Calculated properties

Cu2InGaTe4 [I-4, No. 82] by PBEsol (remark: without LO-TO splitting) -> maximum zone-center phonon frequency (no LO-TO splitting) 269 cm^-1
Mg2PbSiSb4 [I-4, No. 82], (001) plane strained biaxially by -0.8% by PBEsol (remark: without LO-TO splitting) -> maximum zone-center phonon frequency (no LO-TO splitting) 327 cm^-1